First-principles data

Mn2NiGe (P4/mmm), neutral Mn-on-Ge antisite, 32-atom cell
functional: r2SCAN
mean radial shift ⟨Δr⟩ of the defect's first neighbours (negative if inward): 0.029 Å
maximum displacement of a host atom from its unrelaxed position: 0.093 Å

Cs2Ga2As2O, (110) thin film, about 8 Å thick (on the ordered crystal's own axes)
functional: PBEsol
electron affinity: 1.8 eV

SrMg2InSn (I4mm), lanthanum dopant on a strontium site, 1 in 9
functional: AM05
remark: doubtful: it includes the strain energy of another functional's geometry
substitutional energy: 0.1 eV

PtSiSb (Pbca), neutral antisite platinum on the silicon sublattice, 24-atom cell, from the pure elements
functional: PET-MAD-S 1.6 (machine-learned potential)
formation enthalpy: 1.4 eV

LaCu2GeSi (I4mm), aluminum dopant on a silicon site, 1 in 5
functional: r2SCAN
cell parameter a: 4.205 Å
cell parameter along the c axis: 10.02 Å
mean dopant–neighbour distance over the 5 closest atoms: 2.493 Å
relative change in mean atomic volume: 0.986 %

WRh3 (P6_3/mmc), strontium dopant on a rhodium site, 1 in 18
functional: r²SCAN+SOC
N(E) within ~0.4 eV of EF: 0.740 states/eV per atom

ScZrPSe (R3m), (11-20) surface, 5.5 Å film
functional: r2SCAN
γ_surf: 1.3 J/m²

Tl2ZnSiTe4 (I-42m)
functional: PBEsol
bulk modulus K: 29 GPa